Computed values

a free-standing (101) film of 6 cation layers cut from tetragonal (P42/nmc) HfO2, indexed on a 3.6 × 3.6 × 5.2 Å cell, bare, doped with 2 La for Hf and 1 O vacancy per 45 Å² cell, dopants in the second cation layer
functional: r²SCAN+rVV10
remark: not checked against measurements; the doped film is only metastable
ECN_av(La): 7.7
mean La–ligand bond length: 2.422 Å
average Bader charge on the lanthanum atoms: 2.14 e
shortest La–La distance: 3.55 Å
shortest La–V_O distance: 3.99 Å
average change in host bond vectors far from the dopant sites: 0.05 Å

unsupported (100) nanosheet comprising 6 cationic layers of orthorhombic Pca21-Hf$_{0.5}$Zr$_{0.5}$O$_{2}$, polar axis c, Hf and Zr in alternate planes, 1×2 cell, bare, doped with 1 La for Hf and 1 interstitial H per 51 Å² cell, dopants in the outermost cation layer at the face with the lower vacuum level before doping
functional: r²SCAN+rVV10
remark: not checked against measurements; the doped film is only metastable
ECN_av(La): 3.9
mean La–ligand bond length: 2.322 Å
average Bader charge on the lanthanum atoms: 2.18 e
shortest La–H distance: 2.92 Å
average change in host bond vectors far from the dopant sites: 0.01 Å

freestanding ZrO$_{2}$ membrane with (101) faces and 6 cation layers, derived from the tetragonal P42/nmc polymorph, both faces clean, 1 O vacancy and 2 substitutional La (Zr site, mid-film) per 45 Å² cell, (hkl) in the 3.6 × 3.6 × 5.2 Å setting
functional: r²SCAN+rVV10
remark: not checked against measurements; the doped film is only metastable
ECN_av(La): 7.8
mean La–ligand bond length: 2.438 Å
average Bader charge on the lanthanum atoms: 2.14 e
shortest La–La distance: 3.59 Å
shortest La–V_O distance: 4.03 Å
average change in host bond vectors far from the dopant sites: 0.14 Å